First-principles data

When nickel incorporated on the cobalt sublattice in TlCoB2O6 in R-3, #148 (1 out of 4) is calculated with PBEsol (remark: doubtful), the substitution energy E_sub is 0.90 eV.
When molybdenum incorporated on the chromium sublattice in ordered Hf0.5Zr0.5Cr2 in F-43m, #216 (1 out of 16) is calculated with LDA, the substitution energy E_sub is -0.01 eV.
When sulfur incorporated on the fluorine sublattice (site 1 of 2) in Cd4OF6 in P42/nmc, #137 (1 out of 24) is calculated with r2SCAN, the substitution energy E_sub is 5.45 eV.
We ran PBEsol on H substituting for O in zircon-type LuVO4 in I41/amd (1 in 24) and found that its substitution energy E_sub is 4.74 eV.
When carbon incorporated on the phosphorus sublattice in BeGePAs in Cc, #9 (1 out of 8) is calculated with r2SCAN+D3(BJ), the substitution energy E_sub is 2.53 eV.
We ran r2SCAN on N substituting for C in TiCrC2 in P63/mmc (1 in 16) and found that its substitution energy E_sub is -1.29 eV.
We ran PBEsol on Co substituting for Pt (site 1 of 2) in YRh2Pt in C2/m (1 in 9) and found that its substitution energy E_sub is 1.50 eV.
We ran HSE06 on indium incorporated on the thallium sublattice in LuTlS2 in R-3m, #166 (1 out of 7) (remark: doubtful: it includes the strain energy of another functional's geometry) and found that its substitution energy E_sub is 0.39 eV.
We ran MS1 on boron incorporated on the nitrogen sublattice in CaNiCN in P4/nmm, #129 (1 out of 8) (remark: doubtful: it includes the strain energy of another functional's geometry) and found that its substitution energy E_sub is 3.12 eV.
When silicon incorporated on the arsenic sublattice (7-fold site) in CaAs2 in Pnma, #62 (1 out of 16) is calculated with HSE06 (remark: doubtful: it includes the strain energy of another functional's geometry), the substitution energy E_sub is 0.97 eV.
When lead incorporated on the germanium sublattice in Ti2TaGe in P4/mmm, #123 (1 out of 8) is calculated with r2SCAN, the substitution energy E_sub is 1.53 eV.
We ran r2SCAN on As substituting for Se in BaAg2GeSe4 in I222 (1 in 16) and found that its substitution energy E_sub is 1.45 eV.
When zirconium incorporated on the zinc sublattice in chalcopyrite ZnSnP2 (1 out of 10) is calculated with r2SCAN+D3(BJ), the substitution energy E_sub is 0.78 eV.
We ran r2SCAN on lead incorporated on the antimony sublattice (next to 1 Au, 2 Pd and 1 Sb) in Pd3AuSb8 in R-3, #148 (1 out of 16) and found that its substitution energy E_sub is 0.31 eV.
When lead incorporated on the silicon sublattice in ThSi2-type YSi2 in I41/amd, #141 (1 out of 20) is calculated with PBEsol, the substitution energy E_sub is 1.71 eV.
When arsenic incorporated on the sulfur sublattice (site 2 of 3) in Hf3Sn2S3Se7 in P3m1, #156 (1 out of 9) is calculated with r2SCAN+D3(BJ)-ATM, the substitution energy E_sub is 2.88 eV.